Simulation summary

formula & symmetry & theory & remark & formation energy from the elements [eV atom⁻¹] \\
\hline
Cu2 Hg1 S1 Se3 Si1 & Cm, no. 8 & r2SCAN-L & doubtful: it includes the strain energy of another functional's geometry & -0.3 \\